Simulation summary

GdCl$_{2}$F in C2/c was studied in r2SCAN shifted to the HSE06 gap, where its direct absorption edge (α = 1 μm⁻¹) equals 6.32 eV, its computed absorption onset relative to the band gap equals 0.04 eV, its direct absorption edge (α = 10 μm⁻¹) equals 6.67 eV, its direct-transition absorption coefficient α(589 nm) equals 0.00 per μm and its ideal solar cell efficiency η (thickness L = 0.5 μm, direct absorption) equals 0.0 %.

Be(IO$_{3}$)$_{2}$ in C2/c was studied in r2SCAN+rVV10 shifted to the HSE06 gap, where its direct absorption edge (α = 1 μm⁻¹) equals 4.95 eV, its computed absorption onset relative to the band gap equals 0.00 eV, its direct absorption edge (α = 10 μm⁻¹) equals 5.43 eV, its direct-transition absorption coefficient α(589 nm) equals 0.00 per μm and its ideal solar cell efficiency η (thickness L = 0.5 μm, direct absorption) equals 0.0 %.

Within r2SCAN+U shifted to the HSE06 gap, KPbCr$_{2}$F$_{9}$ in Pnma is found to have a direct absorption edge (α = 1 μm⁻¹) of 5.61 eV, a computed absorption onset relative to the band gap of 0.15 eV, a direct absorption edge (α = 10 μm⁻¹) of 6.65 eV, a direct-transition absorption coefficient α(589 nm) of 0.00 per μm and an ideal solar cell efficiency η (thickness L = 0.5 μm, direct absorption) of 0.0 %.

Sr$_{2}$YCu$_{2}$AlO$_{7}$ in Ima2 was studied in r2SCAN shifted to the HSE06 gap, where its direct absorption edge (α = 1 μm⁻¹) equals 3.47 eV, its computed absorption onset relative to the band gap equals 0.70 eV, its direct absorption edge (α = 10 μm⁻¹) equals 3.54 eV, its direct-transition absorption coefficient α(589 nm) equals 0.00 per μm and its ideal solar cell efficiency η (thickness L = 0.5 μm, direct absorption) equals 1.1 %.

Within r2SCAN shifted to the HSE06 gap, Cu$_{3}$Zn$_{3}$(AsO$_{4}$)$_{4}$ in P2$_{1}$/c is found to have a direct absorption edge (α = 1 μm⁻¹) of 3.92 eV, a computed absorption onset relative to the band gap of 0.03 eV, a direct absorption edge (α = 10 μm⁻¹) of 4.16 eV, a direct-transition absorption coefficient α(589 nm) of 0.00 per μm and an ideal solar cell efficiency η (thickness L = 0.5 μm, direct absorption) of 0.1 %.

Within r2SCAN shifted to the HSE06 gap, BaSr$_{2}$WN$_{4}$ in Pbca is found to have a direct absorption edge (α = 1 μm⁻¹) of 3.47 eV, a computed absorption onset relative to the band gap of 0.09 eV, a direct absorption edge (α = 10 μm⁻¹) of 3.67 eV, a direct-transition absorption coefficient α(589 nm) of 0.00 per μm and an ideal solar cell efficiency η (thickness L = 0.5 μm, direct absorption) of 1.4 %.

C$_{10}$H$_{8}$Cl$_{2}$HgN$_{2}$S$_{2}$ in C2/c was studied in r2SCAN+rVV10 shifted to the HSE06 gap, where its direct absorption edge (α = 1 μm⁻¹) equals 4.43 eV, its computed absorption onset relative to the band gap equals 0.03 eV, its direct absorption edge (α = 10 μm⁻¹) equals 4.51 eV, its direct-transition absorption coefficient α(589 nm) equals 0.00 per μm and its ideal solar cell efficiency η (thickness L = 0.5 μm, direct absorption) equals 0.0 %.

ordered Rb$_{1.5}$Li$_{0.5}$Se in Ibam was studied in r2SCAN+rVV10 shifted to the HSE06 gap, where its direct absorption edge (α = 1 μm⁻¹) equals 2.79 eV, its computed absorption onset relative to the band gap equals 0.13 eV, its direct absorption edge (α = 10 μm⁻¹) equals 3.62 eV, its direct-transition absorption coefficient α(589 nm) equals 0.00 per μm and its ideal solar cell efficiency η (thickness L = 0.5 μm, direct absorption) equals 6.9 %.